## elementary step SiClN(C(CH3)(NCH3))(CH3)* → SiCl* + Me-amd* on CoSi2(110) with mixed Co/Si termination, Me-amd: N,N'-dimethylacetamidinate
harmonic transition-state theory on optB88-vdW//rev-vdW-DF2 results
remark: the same calculation in rev-vdW-DF2 missed its lab check on barriers
log10 of the forward rate constant in s⁻¹ (200 °C): 7.8
log10 of the forward rate constant in s⁻¹ (300 °C): 8.7
log10 of the forward rate constant in s⁻¹ (400 °C): 9.4
log10 of the backward rate constant in s⁻¹ (300 °C, per site at unit coverages): 4.5

## amorphous In-Ga-Zn oxide (In:Ga:Zn = 3:2:1), In atom (bonded to 6 O; 2.81 Å from the defect) at interstitial H (charge +1; as a hydroxyl; nearest metals Ga at 2.5 Å, In at 2.6 Å, Ga at 2.6 Å, In at 2.7 Å and In at 2.8 Å)
LAK on r2SCAN geometries results
remark: such values missed their lab check, which had only other elements; a learned potential made the glass; the sign means little, as η is near 1
quadrupole coupling C_Q of ¹¹⁵In: 193 MHz

## wurtzite AlN [P63mc], Mg on Al's site next to Zr on Al's site, charge -1, spin 1/2, about Cs symmetry, nucleus: Zr with 5 N at 1.99 to 2.73 Å, part of the defect and with the most spin
HSE06 hybrid DFT results
remark: hardly checked against measurements for such a metal; much of the isotropic part may be the PAW potential's error; the isotropic part is numerically unsure by about 3 MHz; the orbital term is left out, and may be large; the isotropic part lacks core polarization
principal ⁹¹Zr hyperfine value (smallest in size): 72.0 MHz
principal ⁹¹Zr hyperfine value (middle in size): 74.0 MHz
principal ⁹¹Zr hyperfine value (largest in size): 130 MHz

## decomposition of adsorbed CHCHCCO to adsorbed CHCHC and adsorbed CO on the Ir(100) surface
RPBE//rev-vdW-DF2 results
remark: not checked against measurements
reaction energy (each species adsorbed separately): -0.78 eV

## fluorinated α-Al2O3(0001) with 10.2 F/nm², reaction Al* + 3 F* + 3 H(Me2amd)(g) → Al vacancy + Al(Me2amd)3(g) + 3 HF(g) (Me2amd = N,N'-dimethylacetamidinate) at a top Al atom (originally bonded to 3 F and 3 O), after surface restructuring, in a cell of 1.37 nm²
rev-vdW-DF2//r2SCAN+rVV10 results
remark: r2SCAN+rVV10 missed its lab check on which materials etch; the surface has many rebuilt forms, and lower ones may exist
overall reaction energy per atom removed: 5.00 eV

## β-gallium(III) oxide [C2/m], Tc-on-Ga substitution, charge +2, spin 1, on the Ga site with 6 O at a mean 2.00 Å, about C1 symmetry, nucleus: Tc with 6 O at 1.84 to 2.05 Å, part of the defect and with the most spin
r2SCAN on HSE06 geometries results
remark: not checked against measurements
quadrupole coupling eQVzz/h of ⁹⁹Tc: 33.6 MHz

## luzonite-type AlGa3As4, Pd(i) center, alloy with ordered site occupancies
HSE06 hybrid DFT results
distance from the Pd atom to its nearest neighbour, Al (charge +1): 2.53 Å
distance from the Pd atom to its nearest neighbour, Al (charge 0): 2.45 Å

## gas-phase ligand exchange between Mo(CH2CHCH2)4 and SiH2Cl2 to form Mo(CH2CHCH2)3Cl and SiH2ClCH2CHCH2
PW6B95-D3(BJ)//ωB97X-D3(BJ) results
remark: not checked against measurements
reaction enthalpy at 298 K: 30.6 kJ/mol

## the reaction Cu(acac)2* → Cu(CH3C(O)CHC(CH2)O)(acac)* + H* on Al-terminated θ-CuAl2(001) precovered with 16.4 H per nm², 1.83 nm² cell, acac: acetylacetonate
optB88-vdW//rev-vdW-DF2 results
remark: the same calculation in rev-vdW-DF2 missed its lab check on clean surfaces' barriers; the barrier may be too high, as the path starts above the reactants' lowest state; the surface itself rearranges; the layer rearranges into a higher form than its reference, and a lower one may exist; may include a further rebuilding of the surface
energy of the transition state relative to the gas-phase reactant: -2.70 eV

## hydrogen transfer to the surface (SiH3N(CH3)2* → SiH2N(CH3)2* + H*) on Si-terminated TaSi2(10-12) with an initial Si adatom density of 11.8 nm⁻², supercell area of 1.53 nm²
rev-vdW-DF2 results
remark: this method missed its lab check on clean surfaces' barriers; the saddle has no imaginary mode on a rigid slab; it binds differently on the clean surface
energy of the transition state less that on the clean surface, both relative to the gas: 1.10 eV

## AlTiN2 [I41/amd, #141], one B atom captured by the N monovacancy, B at N vacancy, 3 Ti and 3 Al neighbours, vacancy formation included, B from B2H6 releasing H2, elemental N reference
r2SCAN meta-GGA results
remark: not checked against measurements
solution energy (without zero-point energy): 3.91 eV
solution energy (with zero-point energy): 3.61 eV

## O vacancy near the interface of HfO2/SiO2 on Si(001) (model 2), 0.3 Å from the second SiO2/HfO2 interface, numbered 3, into amorphous HfO2, 3 Hf bonded
HISS results
remark: one site in one model; shallow levels aren't counted; the defect moves or rebonds away from this site; a lower structure may be missing
stable charge across the gap of Si: 2 e

## hydroxylated wurtzite ZnO(10-10) (OH_t 3.0 nm⁻², OH_br 3.0 nm⁻², H2O 3.0 nm⁻²), surface O atom (bonded to 3 Zn, and to Zr of the adsorbate; 1.4 Å below the adsorbate-free surface's top heavy atom) beside the adsorbed product of the step O-H* + ZrCl4 → O-ZrCl3* + HCl, adsorption density 0.75 nm⁻²
r2SCAN ΔSCF on r2SCAN+rVV10 geometries results
remark: its lab check passed, but had no case like this; the product may have lower forms
core-level O 1s binding energy (from the vacuum level of the adsorbate-free surface, calibrated to one measured line): 535.27 eV
core-level O 1s binding-energy shift (relative to the substrate's own line): 0.31 eV
initial-state part of the O 1s shift (relative to the substrate's own line): 0.29 eV
final-state (screening) part of the O 1s shift (relative to the substrate's own line): 0.02 eV

## amorphous In-Zn oxide (In:Zn = 2:1), O atom (bonded to 2 In and 2 Zn; 3.22 Å from the defect) at an O vacancy (charge +2; the missing O was bonded to 2 In and 1 Zn; nearest metals In at 2.1 Å, Zn at 2.4 Å, In at 3.0 Å, Zn at 3.0 Å and In at 3.2 Å)
r2SCAN meta-GGA results
remark: not checked against measurements; a learned potential made the glass; includes a lasting rearrangement of the glass; without the cell's charged background, about 0.2 eV higher per unit of positive charge; with the core hole its sign may differ
initial-state O 1s binding-energy shift (relative to its element's mean in the defect-free film): 0.15 eV
initial-state O 1s binding-energy shift (relative to the same atom without the defect): -0.02 eV

## In-Ga-O in the amorphous phase (In:Ga at. ratio 1:2), O atom (bonded to 3 Ga; 2.77 Å from the defect) at interstitial H (charge +1; as a hydroxyl; nearest metals Ga at 2.2 Å, Ga at 2.4 Å, Ga at 2.5 Å, In at 2.9 Å and Ga at 3.3 Å)
LAK on r2SCAN geometries results
remark: such values missed their lab check; a learned potential made the glass
quadrupole coupling C_Q of ¹⁷O: 6.29 MHz

## ZrO2(-111) (monoclinic, hydroxylated, bridging OH at 4.5 nm⁻²), N atom (bonded to 2 C and Hf) of intact adsorbed HfCp(NMe2)3, adsorption density 0.75 nm⁻²
PBEsol ΔSCF on r2SCAN+rVV10 geometries results
remark: not checked against measurements; partly dissociated, with a bond stretched by over 18%; at best metastable, as a reacted form is lower; a bond of the surface opens
core-level N 1s binding-energy shift (relative to N bonded to 2 C and Hf in gaseous HfCp(NMe2)3, a mean over 3 such atoms): -1.01 eV